formula	system	functional	result
the transition state of the gas-phase protolysis IrF6 + HN(CH3)2 → Ir(N(CH3)2)F5 + HF	quartet path	ωB97X-D3(BJ)	bond-breaking Ir···F distance 2.68 Å; Ir-F Mayer bond order (breaking bond) 0.17; bond-breaking H···N distance 1.58 Å; H-N Mayer bond order (breaking bond) 0.12; bond-forming Ir···N distance 2.73 Å; Mayer bond order of the forming Ir-N bond 0.18
pre-reaction complex of the gas-phase ligand exchange IrF6 + SiH2Cl2 → IrClF5 + SiH2ClF	spin quartet	ωB97X-D3(BJ)	scissile Ir–F bond distance 2.10 Å; bond order (Mayer) of the Ir–F bond broken on going from reactants to products 0.29; scissile Si–Cl bond distance 2.06 Å; bond order (Mayer) of the Si–Cl bond broken on going from reactants to products 1.06; r(Ir–Cl) for the bond made in the reaction 3.99 Å; Ir-Cl Mayer bond order (bond formed by the reaction) 0.00